Calculations on trigonal In5GaAs6 in No. 157 with HSE06 (remark: doubtful: it includes the strain energy of another functional's geometry) yield an enthalpy of mixing ΔH_mix from the P63mc end members InAs and GaAs of 7.042 meV atom⁻¹.